DFT results

| Formula | Symmetry | Functional | Calculated band gap [eV] |
|---|---|---|---|
| potassium tetraselenotungstate | Pnma | r²SCAN+rVV10 | 1.38 |
| dirubidium pentafluoroaluminate | P4/mmm | r²SCAN | 7.15 |
| VCrB2 | Amm2 | r²SCAN | 0.00 |
| AlSeBr | Pca21 | r²SCAN+rVV10 | 3.98 |
| La5Mg2Be4Si6 | Pmmm | r²SCAN | 0.00 |
| LiCeNH2 | Cmcm | HSE06 | 2.35 |
| defect chalcopyrite CdAl2Te4 | - | G0W0 with spin-orbit coupling | 2.75 |
| CuZrTe2 | P3m1 | r²SCAN | 0.00 |
| LiMoSe2 | P-1 | HSE06 | 1.30 |
| In(CN2)F | Pmmm | HSE06 | 2.16 |
| PdAu2Cl4 | I4/m | HSE06 | 1.13 |
| KTa3S6 | P-62m | vdW-DF-cx | 0.00 |